First-principles data

Formula  Space group  Theory  Magnitude of e²qQ/h at the Cu site [MHz]  Highest NQR transition frequency for Cu [MHz]
Sn4Ga3CuSr2  P-4m2  r2SCAN  8.27  4.14